{"formula": "Al(N(CH3)2)3 adsorbed on Al-terminated RuAl(100) precovered with 1.9 (EtCp) per nm²", "case": "1.61 nm² cell", "xc": "rev-vdW-DF2", "remark": "the layer rearranges into a higher form than its reference, and a lower one may exist; the layer has a lower arrangement that the search missed; the search may have missed a lower arrangement of the layer", "d_min(Al–Ru), adsorbate Al to surface Ru [Å]": 2.68, "shortest Al(adsorbate)–Al(surface) bond length [Å]": 2.71, "d_min(N–Al), adsorbate N to surface Al [Å]": 2.00, "longest Al–N bond in the adsorbed species [Å]": 2.00, "longest C–N bond in the adsorbed species [Å]": 1.47}